When As on Ge's site next to C on Ge's site in diamond-cubic Ge in Fd-3m (net spin 1 μB at charge 0 and 0 μB at charge -1) is calculated with HSE06 + one-dimensional multiphonon theory (remark: the pair isn't bound at some charges; from an extrapolated curve; such values missed their lab check badly, and real capture can be far faster), the direct MPE electron capture cross section at 300 K (initial charge 0) is 1.6e-14 cm², the direct MPE electron capture cross section at 150 K (initial charge 0) is 2.1e-14 cm², the direct MPE electron capture cross section at 450 K (initial charge 0) is 1.3e-14 cm², the Cn (300 K, direct multiphonon capture, defect charge q = 0 before capture) is 4.1e-07 cm³/s and the thermal activation energy of σn near 300 K, electron capture at q = 0 is -0.01 eV. We ran HSE06 + one-dimensional multiphonon theory on a cobalt-on-titanium substitution (Co_Ti) in anatase titania (total magnetic moment 3 μB for q = 0 and 4 μB for q = -1, metastable configuration at q = 0) (remark: the same atoms are lower as another defect; a lower electronic state was found; other routes probably dominate; depends on where the coupling is taken; such values missed their lab check badly, and real capture can be far faster) and found that its direct MPE electron capture cross section at 300 K (initial charge 0) is 1.4e-22 cm², its direct MPE electron capture cross section at 150 K (initial charge 0) is 4.3e-23 cm², its direct MPE electron capture cross section at 450 K (initial charge 0) is 6.6e-22 cm², its Cn (300 K, direct multiphonon capture, defect charge q = 0 before capture) is 1.8e-15 cm³/s and its thermal activation energy of σn near 300 K, electron capture at q = 0 is 0.08 eV. We ran r2SCAN + one-dimensional multiphonon theory with HSE06 coupling on Sn on Si's site next to interstitial F in diamond cubic Si in Fd-3m (net spin 1 μB at charge 0 and 0 μB at charge -1, in a metastable form at charge 0) (remark: one charge is never the lowest (negative U); from an extrapolated curve; near or past the s-wave limit, so it only shows fast capture; such values missed their lab check badly, and real capture can be far faster) and found that its hole-capture cross section of the -1 charge state at 300 K, direct multiphonon process is 4.1e-13 cm². When As on O's site in monoclinic ZrO2 in P21/c (on the O site with 3 Zr neighbours at a mean 2.09 Å, net spin 0 μB at charge +3 and 1 μB at charge +2, in a metastable form at charge +3) is calculated with HSE06 + one-dimensional multiphonon theory (remark: it has rearranged away from the named sites; one charge is never the lowest (negative U); other routes probably dominate; such values missed their lab check badly, and real capture can be far faster), the direct MPE electron capture cross section at 300 K (initial charge +3) is 6.2e-18 cm², the direct MPE electron capture cross section at 150 K (initial charge +3) is 7.3e-18 cm², the direct MPE electron capture cross section at 450 K (initial charge +3) is 8.9e-18 cm², the Cn (300 K, direct multiphonon capture, defect charge q = +3 before capture) is 4.1e-11 cm³/s and the thermal activation energy of σn near 300 K, electron capture at q = +3 is 0.01 eV. We ran HSE06 + one-dimensional multiphonon theory on Be on Ga's site next to Ca on Ga's site in wurtzite GaN in P63mc (net spin 1 μB at charge +1 and 0 μB at charge 0) (remark: such values missed their lab check badly, and real capture can be far faster) and found that its hole-capture cross section of the 0 charge state at 300 K, direct multiphonon process is 4.9e-16 cm², its hole-capture cross section of the 0 charge state at 150 K, direct multiphonon process is 3.6e-16 cm², its hole-capture cross section of the 0 charge state at 450 K, direct multiphonon process is 6.2e-16 cm², its hole trapping coefficient at 300 K via direct multiphonon emission, trap charge state 0 prior to capture is 4.9e-09 cm³/s and its thermal activation energy of σp near 300 K, hole capture by the defect in charge state 0 is 0.02 eV. We ran HSE06 + one-dimensional multiphonon theory on an iridium-on-gallium substitution (Ir_Ga) in β-gallium(III) oxide (gallium site having 6 oxygen neighbours, mean distance 2.00 Å, excess of spin-up over spin-down worth 2 μB at charge +2 and 1 μB at charge +1) (remark: the host also self-traps holes; other routes probably dominate; the repulsion is overstated; such values missed their lab check badly, and real capture can be far faster) and found that its hole-capture cross section of the +1 charge state at 300 K, direct multiphonon process is 1.1e-22 cm², its hole-capture cross section of the +1 charge state at 150 K, direct multiphonon process is 3.4e-24 cm², its hole-capture cross section of the +1 charge state at 450 K, direct multiphonon process is 6e-22 cm², its hole trapping coefficient at 300 K via direct multiphonon emission, trap charge state +1 prior to capture is 6.8e-16 cm³/s and its thermal activation energy of σp near 300 K, hole capture by the defect in charge state +1 is 0.12 eV. When a titanium–hydrogen defect pair (Ti_Si–H_i) in 4H-silicon carbide (Si(k) site, total magnetization 0 μ_B (q = +1) and 1 μ_B (q = 0)) is calculated with DD-r2SCAN + one-dimensional multiphonon theory with HSE06 coupling (remark: one charge is never the lowest (negative U); one vibration describes it poorly; from an extrapolated curve; other routes probably dominate; such values missed their lab check badly, and real capture can be far faster), the direct MPE electron capture cross section at 300 K (initial charge +1) is 2.3e-16 cm². We ran r2SCAN + one-dimensional multiphonon theory with HSE06 coupling on a nitrogen-on-boron antisite (N_B) in h-boron nitride (overall spin moment 0 μB when the defect charge is 0, 1 μB when it is -1) (remark: the same atoms are lower as another defect; one vibration describes it poorly; such values missed their lab check badly, and real capture can be far faster) and found that its direct MPE electron capture cross section at 300 K (initial charge 0) is 3.5e-22 cm². When a tungsten–zinc defect pair (W_In–Zn_Ga) in IGZO (InGaZnO4) in P2/m, monoclinic (cations ordered, In site, first shell of 6 O with mean distance 2.19 Å, m_tot = 0 μB at q = +2 and 1 μB at q = +1) is calculated with r2SCAN + one-dimensional multiphonon theory with HSE06 coupling (remark: such values missed their lab check badly, and real capture can be far faster), the hole-capture cross section of the +1 charge state at 300 K, direct multiphonon process is 1.1e-22 cm². We ran r2SCAN + one-dimensional multiphonon theory with HSE06 coupling on an aluminum–nitrogen divacancy (V_Al–V_N) in wurtzite aluminum nitride in P63mc, hexagonal (overall spin moment 0 μB when the defect charge is 0, 1 μB when it is -1) (remark: a lower electronic state was found; depends on where the coupling is taken; such values missed their lab check badly, and real capture can be far faster) and found that its direct MPE electron capture cross section at 300 K (initial charge 0) is 1.8e-20 cm². We ran HISS + one-dimensional multiphonon theory with HSE06 coupling on a silver-on-aluminum substitution (Ag_Al) in corundum (aluminum oxide) (overall spin moment 1 μB when the defect charge is +1, 2 μB when it is 0) (remark: from an extrapolated curve; other routes probably dominate; depends on where the coupling is taken; such values missed their lab check badly, and real capture can be far faster) and found that its hole-capture cross section of the 0 charge state at 300 K, direct multiphonon process is 4.9e-21 cm². When Os on Ge's site in rutile GeO2 in P42/mnm (net spin 0 μB at charge +2 and 1 μB at charge +1) is calculated with HSE06 + one-dimensional multiphonon theory (remark: other routes probably dominate; such values missed their lab check badly, and real capture can be far faster), the hole-capture cross section of the +1 charge state at 300 K, direct multiphonon process is 4.1e-23 cm², the hole-capture cross section of the +1 charge state at 150 K, direct multiphonon process is 6.7e-24 cm², the hole-capture cross section of the +1 charge state at 450 K, direct multiphonon process is 8.8e-23 cm², the hole trapping coefficient at 300 K via direct multiphonon emission, trap charge state +1 prior to capture is 4.2e-16 cm³/s and the thermal activation energy of σp near 300 K, hole capture by the defect in charge state +1 is 0.06 eV. When a lutetium–vacancy defect pair (Lu_Hf–V_O) in monoclinic hafnia in P21/c, monoclinic (oxygen site having 3 hafnium neighbours, mean distance 2.08 Å, excess of spin-up over spin-down worth 1 μB at charge 0 and 0 μB at charge -1) is calculated with HSE06 + one-dimensional multiphonon theory (remark: such values missed their lab check badly, and real capture can be far faster), the direct MPE electron capture cross section at 300 K (initial charge 0) is 3.5e-16 cm², the direct MPE electron capture cross section at 150 K (initial charge 0) is 4.4e-16 cm², the direct MPE electron capture cross section at 450 K (initial charge 0) is 3e-16 cm², the Cn (300 K, direct multiphonon capture, defect charge q = 0 before capture) is 3.2e-09 cm³/s and the thermal activation energy of σn near 300 K, electron capture at q = 0 is -0.01 eV. When a nitrogen-on-oxygen substitution (N_O) in cubic yttria in Ia-3, cubic (overall spin moment 2 μB when the defect charge is +3, 1 μB when it is +2) is calculated with r2SCAN + one-dimensional multiphonon theory with HSE06 coupling (remark: it has rearranged away from the named sites; one charge is never the lowest (negative U); the host also self-traps holes; the repulsion is overstated; such values missed their lab check badly, and real capture can be far faster), the hole-capture cross section of the +2 charge state at 300 K, direct multiphonon process is 7.6e-24 cm². We ran HISS + one-dimensional multiphonon theory with HSE06 coupling on Ga on Zn's site next to a vacancy of O in wurtzite ZnO in P63mc (net spin 0 μB at charge +3 and 1 μB at charge +2, in a metastable form at charge +3) (remark: one charge is never the lowest (negative U); the pair isn't bound at some charges; from an extrapolated curve; near or past the s-wave limit, so it only shows fast capture; such values missed their lab check badly, and real capture can be far faster) and found that its direct MPE electron capture cross section at 300 K (initial charge +3) is 5.2e-12 cm². We ran HISS + one-dimensional multiphonon theory with HSE06 coupling on an oxygen–vacancy defect pair (O_As–V_As) in zinc-blende gallium(III) arsenide (overall spin moment 0 μB when the defect charge is 0, 1 μB when it is -1) (remark: one charge is never the lowest (negative U); the same atoms are lower as another defect; such values missed their lab check badly, and real capture can be far faster) and found that its direct MPE electron capture cross section at 300 K (initial charge 0) is 1.6e-15 cm². We ran HISS + one-dimensional multiphonon theory with HSE06 coupling on tantalum at an interstitial site (Ta_i) in β-silicon nitride (total magnetic moment 0 μB for q = -1 and 1 μB for q = -2, metastable configuration at q = -1) (remark: one charge is never the lowest (negative U); a lower electronic state was found; the same atoms are lower as another defect; other routes probably dominate; depends on where the coupling is taken; such values missed their lab check badly, and real capture can be far faster) and found that its direct MPE electron capture cross section at 300 K (initial charge -1) is 1.5e-22 cm². When interstitial H in 2H-MoS2 in P63/mmc (net spin 0 μB at charge +1 and 1 μB at charge 0) is calculated with DD-r2SCAN + one-dimensional multiphonon theory with HSE06 coupling (remark: one vibration describes it poorly; from an extrapolated curve; other routes probably dominate; near or past the s-wave limit, so it only shows fast capture; such values missed their lab check badly, and real capture can be far faster), the direct MPE electron capture cross section at 300 K (initial charge +1) is 6.9e-13 cm². When a technetium-on-tin substitution (Tc_Sn) in rutile stannic oxide (overall spin moment 2 μB when the defect charge is +1, 3 μB when it is 0) is calculated with HSE06 + one-dimensional multiphonon theory (remark: other routes probably dominate; such values missed their lab check badly, and real capture can be far faster), the direct MPE electron capture cross section at 300 K (initial charge +1) is 8.3e-19 cm², the direct MPE electron capture cross section at 150 K (initial charge +1) is 1.4e-18 cm², the direct MPE electron capture cross section at 450 K (initial charge +1) is 6.7e-19 cm², the Cn (300 K, direct multiphonon capture, defect charge q = +1 before capture) is 2e-11 cm³/s and the thermal activation energy of σn near 300 K, electron capture at q = +1 is -0.01 eV. When a manganese-on-boron substitution (Mn_B) in cubic boron arsenide (overall spin moment 3 μB when the defect charge is +1, 4 μB when it is 0) is calculated with DD-r2SCAN + one-dimensional multiphonon theory with HSE06 coupling (remark: may be a broken-symmetry spin state; from an extrapolated curve; such values missed their lab check badly, and real capture can be far faster), the hole-capture cross section of the 0 charge state at 300 K, direct multiphonon process is 3e-14 cm². When a germanium-on-magnesium substitution (Ge_Mg) in periclase (magnesia) (overall spin moment 0 μB when the defect charge is +2, 1 μB when it is +1) is calculated with HISS + one-dimensional multiphonon theory with HSE06 coupling (remark: one charge is never the lowest (negative U); from an extrapolated curve; near or past the s-wave limit, so it only shows fast capture; such values missed their lab check badly, and real capture can be far faster), the direct MPE electron capture cross section at 300 K (initial charge +2) is 6.3e-12 cm². When a tin-on-lanthanum substitution (Sn_La) in hexagonal lanthana (total magnetic moment 0 μB for q = +1 and 1 μB for q = 0, metastable configuration at q = 0) is calculated with HSE06 + one-dimensional multiphonon theory (remark: one charge is never the lowest (negative U); the carrier changes its orbital on the way; one vibration describes it poorly; from an extrapolated curve; other routes probably dominate; such values missed their lab check badly, and real capture can be far faster), the direct MPE electron capture cross section at 300 K (initial charge +1) is 1.1e-15 cm², the direct MPE electron capture cross section at 150 K (initial charge +1) is 1.9e-15 cm², the direct MPE electron capture cross section at 450 K (initial charge +1) is 8e-16 cm², the Cn (300 K, direct multiphonon capture, defect charge q = +1 before capture) is 1.3e-08 cm³/s and the thermal activation energy of σn near 300 K, electron capture at q = +1 is -0.02 eV. When a native indium interstitial (In_i) in zinc-blende indium(III) phosphide (overall spin moment 0 μB when the defect charge is +3, 1 μB when it is +2) is calculated with DD-r2SCAN + one-dimensional multiphonon theory with HSE06 coupling (remark: other routes probably dominate; depends on where the coupling is taken; such values missed their lab check badly, and real capture can be far faster), the hole-capture cross section of the +2 charge state at 300 K, direct multiphonon process is 1.3e-23 cm². When an antimony-on-hafnium substitution (Sb_Hf) in hafnium orthosilicate (HfSiO4) in I41/amd, tetragonal (overall spin moment 0 μB when the defect charge is -3, 1 μB when it is -4) is calculated with DD-r2SCAN + one-dimensional multiphonon theory with HSE06 coupling (remark: one charge is never the lowest (negative U); the repulsion is overstated; such values missed their lab check badly, and real capture can be far faster), the direct MPE electron capture cross section at 300 K (initial charge -3) is 1e-24 cm².